| formula | symmetry | functional | density of states within about 0.4 eV of the Fermi level [states/eV per atom] |
|---|---|---|---|
| monoclinic V₅Ni | No. 12 | GGA-PBEsol | 1.196 |